Crystal; Symmetry; Case; Theory; VBM depth below vacuum [eV]
tetragonal ordered Mg₀.₇₅Hg₀.₂₅Te(102) slab; I4̄2m, no. 121; -; r2SCAN+rVV10; 5.84
tetragonal ordered Ge₀.₂₅Si₀.₇₅C(114) slab; P4̄m2, no. 115; -; r²SCAN; 5.51
hexagonal calcium monoselenide (CaSe); P6₃/mmc, no. 194; (112̄4) surface; r²SCAN; 4.79
monoclinic SrPt₄P₆(010) slab; C2/c, no. 15; -; r²SCAN; 4.43
rhombohedral BaCdSnP₂(0001) slab; R3̄m, no. 166; -; r²SCAN; 4.60
tetragonal Be₂NiO₃(116) slab; P4̄m2, no. 115; spin-paired calculation; r²SCAN; 4.68
Zn2I5Cl; Pmma; (001) surface; r²SCAN; 5.74
tetragonal copper vanadium telluride (Cu₃VTe₄); I4̄c2, no. 120; (001) surface; r²SCAN; 4.61
monoclinic ScSbO₄(111̄) slab; P2/c, no. 13; -; r²SCAN; 7.35
hexagonal ordered W₀.₇₅Mo₀.₂₅Te₂(0001) slab; P6₃/mmc, no. 194; -; r2SCAN+rVV10; 4.89
tetragonal BePdSe₂(114) slab; P4̄m2, no. 115; -; r²SCAN; 5.83
trigonal K₆LiCoTa₄O₁₂F₆(0001) slab; P3̄m1, no. 164; spin-paired calculation; r2SCAN+rVV10; 4.03